- Mo3As (space group Pm-3n): r2SCAN (remark: doubtful) density of states within about 0.2 eV of the Fermi level 0.626 states/eV per atom